According to SevenNet-l3i5 (machine-learned potential), the (110) facet of Sc₃Ag₂Ga₄ in No. 12 (11.8 Å thin film) has a surface energy of 1.0 J/m².

According to r²SCAN+SOC, the (100) facet of MgLaGa₂Al in No. 119 (8.6 Å thin film) (remark: doubtful: it includes the strain energy of another functional's geometry) has a surface energy of 1.1 J/m².

According to r²SCAN+SOC, the (110) facet of InP (10.4 Å thin film) (remark: doubtful: it includes the strain energy of another functional's geometry) has a surface energy of 0.7 J/m². Measurements on the (110) surface of InP (F-43m) find a surface energy of 0.86 J/m² (single crystal, (110) face, indentation bend fracture).

According to DFT-HSE06, the (112̄0) facet of Mg₂Pb₃S₃Se₂ in No. 166 (8.0 Å thin film) has a surface energy of 0.3 J/m².